Within PET-OMat-S (machine-learned potential), CoIrRu$_{16}$ [#12] is found to have an isotropic aggregate V$_S$ of 3.697 km s⁻¹ and a Debye temperature from elastic constants of 510.9 K.
MnNi$_3$Se$_2$Te$_2$ [#35] was studied in MACE-MPA-0 (machine-learned potential), where its isotropic aggregate V$_S$ equals 1.749 km s⁻¹ and its Debye temperature from elastic constants equals 210.7 K.